Calculated properties

LiMnBi [P4/nmm, no. 129] / r2SCAN / density: 6.72 g/cm³ / energy above competing phases: -47 meV/atom / cohesive energy: 2.71 eV/atom